DFT results

We ran HSE06 on HfSi3O8 (Immm) (remark: doubtful: it includes the strain energy of another functional's geometry) and found that its energy of mixing from SiO2 and HfO2 in the P42/mnm structure is 174.7 meV/atom.